{"formula": "As substituting for Ga near the interface between Al2O3 and As-terminated In0.5Ga0.5As(001)", "case": "5.5 Å inside the In0.5Ga0.5As from interface 1, where its top As-terminated (001) surface meets Al2O3", "xc": "HISS", "remark": "one site in one model; the same calculation in HSE06 missed its lab check", "Et − Ev (+2/+1), In0.5Ga0.5As [eV]": 0.23, "Et − Ev (+1/0), In0.5Ga0.5As [eV]": 0.46}